First-principles data

According to ωB97X-D3(BJ), the reactant complex of the gas-phase ligand exchange Rh(Me-amd)(CO)2 + AlCl3 → RhCl(CO)2 + Al(Me-amd)Cl2 (singlet; Me-amd: N,N'-dimethylacetamidinate) has a r(Al–N) for the bond made in the reaction of 1.94 angstrom and a Mayer bond order of the Al–N bond formed in the reaction of 0.62.